First-principles data

compound; functional; remark; result
substitutional P on the Te site in freestanding GaTe monolayer; rev-vdW-DF2; not checked against measurements; formation energy when neutral (from black P and solid Te) 1.05 eV
O_ad on free-standing ML 2H-WS2 at 4% tensile biaxial strain; r2SCAN+rVV10; not checked against measurements; E_form (neutral, from O2 gas) -0.52 eV
Si_Mo defect in a free-standing 2H-MoS2 monolayer; r2SCAN+rVV10; "a lower bound, as the guest's own compounds aren't counted; not checked against measurements"; "E^f(q = 0) at the Mo-rich limit, Si chemical potential set by bulk Si in the diamond structure 4.18 eV; E^f(q = 0) at the S-rich limit, Si chemical potential set by bulk Si in the diamond structure 1.41 eV"
OH on Se's site in free-standing monolayer 2H-MoSe2; rev-vdW-DF2; not checked against measurements; formation energy when neutral (from O2 gas, H2 gas and solid Se) -0.62 eV
substitutional Mo on the Si site in freestanding MoSi2N4 monolayer; r2SCAN+rVV10; not checked against measurements; formation energy when neutral (from bcc Mo and diamond-structure Si) 4.57 eV
Bi_Te defect in a free-standing 2H-MoTe2 monolayer; r2SCAN+rVV10; "a lower bound, as the guest's own compounds aren't counted; not checked against measurements"; "formation energy of the neutral defect (Mo-rich, Bi from solid Bi) 1.21 eV; formation energy of the neutral defect (Te-rich, Bi from solid Bi) 1.54 eV"
W vacancy in freestanding monolayer 2H-WTe2; r2SCAN+rVV10; not checked against measurements; neutral-state formation energy with body-centred cubic tungsten as the reference phase 3.26 eV
(CH2)_Se in free-standing monolayer 2H-WSe2; r2SCAN+rVV10; not checked against measurements; formation energy when neutral (from graphite, H2 gas and solid Se) 1.74 eV
V_S+V_S pair on neighbouring sites spanning the layer of free-standing 1T-SnS2 monolayer; r2SCAN+rVV10; "depends on the cell's size; not checked against measurements"; "q = 0 formation energy w.r.t. α-S 2.85 eV; zero-charge formation energy in Sn-rich growth conditions 1.47 eV; zero-charge formation energy in S-rich growth conditions 2.85 eV"
Sn on B's site beside Cl on N's site in free-standing monolayer h-BN; rev-vdW-DF2; "depends on the cell's size; not checked against measurements"; formation energy when neutral (from α-Sn, Cl2 gas, α-B and N2 gas) 6.55 eV
free-standing 1T-HfS2 monolayer with Ru at the Hf site; rev-vdW-DF2; "a lower bound, as the guest's own compounds aren't counted; not checked against measurements"; "E^f[D^0] at the Hf-rich limit, with hcp Ru as the Ru reservoir 5.02 eV; E^f[D^0] at the S-rich limit, with hcp Ru as the Ru reservoir 0.30 eV"
an adatom of W on the Se face on free-standing monolayer WSSe (Janus 2H); hybrid DFT (HSE06); "the same atoms are lower as another defect; not checked against measurements"; neutral-state formation energy with body-centred cubic tungsten as the reference phase 7.12 eV
V_Se+V_Se pair on neighbouring sites spanning the layer of free-standing 1T-HfSe2 monolayer; rev-vdW-DF2; "depends on the cell's size; not checked against measurements"; "neutral-state formation energy with the Se chemical potential set to elemental solid Se 6.10 eV; zero-charge formation energy in Hf-rich growth conditions 2.28 eV; zero-charge formation energy in Se-rich growth conditions 6.10 eV"
substitutional Ge on the Se site in freestanding InSe monolayer; hybrid DFT (HSE06); "a lower bound, as the guest's own compounds aren't counted; not checked against measurements"; "E^f(q = 0) at the In-rich limit, Ge chemical potential set by bulk Ge in the diamond structure 1.63 eV; E^f(q = 0) at the Se-rich limit, Ge chemical potential set by bulk Ge in the diamond structure 2.92 eV"
Ti atom adsorbed on the surface of a freestanding 1T-ZrSe2 monolayer; hybrid DFT (HSE06); "depends on the cell's size; not checked against measurements"; E_form of the neutral defect relative to bulk hcp Ti 0.41 eV
free-standing 1T-SnSe2 monolayer with In at the Sn site; hybrid DFT (HSE06); not checked against measurements; neutral formation energy referenced to solid In and α-Sn 0.64 eV